According to rev-vdW-DF2, H₂S on unpassivated, bare Ir(111) (coverage 0.98 per nm², reacted: split into S (on Ir) and 2 × H (on Ir), 2 S-H bonds opened) (remark: the same calculation in r2SCAN+rVV10 missed its lab check; other products may be lower) has a reaction energy for chemisorption from the gas, with reaction at the surface (negative = exothermic) of -2.81 eV.